Computed values

Formula, Symmetry, Theory, Effective mass of electrons [mₑ]
orthorhombic lithium calcium antimonide LiCaSb, Pnma, r2SCAN+rVV10, 0.48